Calculations on C7H9N3O2 [No. 2] with r2SCAN+rVV10 yield a hole mass (at 5° from [1−10]) of 3.1 m_e and a hole mass (at 19° from c) of 49 m_e. With r2SCAN+rVV10, we obtain for Ba2Y3Se6 [No. 12] a plasma frequency of 2.48 eV, a rms Fermi velocity of 5.15 ×10⁵ m/s, a resistivity times mean free path of 42.0 ×10⁻¹⁶ Ω m², a lowest plasma frequency of 2.28 eV, a highest plasma frequency of 2.65 eV and a resistivity times mean free path along best axis of 37.0 ×10⁻¹⁶ Ω m². With DFT (r2SCAN), we obtain for Ta3PdAg [No. 107] a states at Fermi level with spin-orbit coupling of 0.55 per eV per atom. With DFT (r2SCAN), we obtain for PdAu6Zn2 [No. 12] an absorption of a small sphere in water (400 to 700 nm) of 23 μm²/μm³ and an absorption of a small sphere in water (700 to 1350 nm) of 3.1 μm²/μm³. With r2SCAN+rVV10 shifted to the HSE06 gap, we obtain for TlLaSe2 [No. 166] a theoretical onset above band gap of 0.68 eV, an onset of direct absorption at 10 per μm of 3.40 eV, a direct absorption at 589 nm of 0.00 per μm and an efficiency of an ideal solar cell 0.5 μm thick by direct absorption of 5.5 %. Calculations on Zr2CoPdCu2In2 [No. 115] with DFT (r2SCAN) yield a log moment slope with log volume of 0.88 and a hydrostatic bulk modulus of 135 GPa. Calculations on K3Tb2BiTe6 [No. 12] with hybrid DFT (HSE06) (remark: 4f levels left out) yield a theoretical least direct gap of 2.93 eV. With r2SCAN+rVV10, we obtain for LiCd2InSe4 [No. 8] a volume of 27.1 Å³/atom. Calculations on neptunium-237 Mössbauer spectra of BaCuNpSe3 [No. 11] with r2SCAN+rVV10 yield an isomer shift against NpAl2 (Np) of 24 mm/s. With DFT (r2SCAN), we obtain for La5Pd6 [No. 65] an electrons per atom (filled shells, La 5d) of 2.0, a band centre from the Fermi level (filled shells, La 5d) of -2.22 eV, an electrons per atom (filled shells, La 4f) of 0.2, a band centre from the Fermi level (filled shells, La 4f) of -2.29 eV, an electrons per atom (filled shells, Pd 4d) of 9.2 and a band centre from the Fermi level (filled shells, Pd 4d) of -3.29 eV. With r2SCAN+rVV10 shifted to the HSE06 gap, we obtain for FrMgSb [No. 129] a refractive index at 589 nm (across c) of 3.40 and a refractive index at 589 nm (along c) of 3.19. With DFT (r2SCAN), we obtain for Cs2BaOs3O12 [No. 166] an absorption of a small sphere in water (400 to 700 nm) of 4.3 μm²/μm³ and an absorption of a small sphere in water (700 to 1350 nm) of 9.7 μm²/μm³. Calculations on Cu2TiSe3 [C2/m] with hybrid DFT (HSE06) yield a theoretical least direct gap of 1.02 eV and a theoretical band gap with spin-orbit coupling of 0.82 eV. With r2SCAN+rVV10, we obtain for Sn2SiSe4 [No. 11] a mean electron mass of 0.32 m_e. Calculations on MgVO3 [No. 63] with hybrid DFT (HSE06) yield a theoretical least direct gap of 4.25 eV. Calculations on ZrSi2 [P6222] with DFT (r2SCAN) yield an absorption of a small sphere in water (400 to 700 nm) of 10 μm²/μm³ and an absorption of a small sphere in water (700 to 1350 nm) of 5.5 μm²/μm³.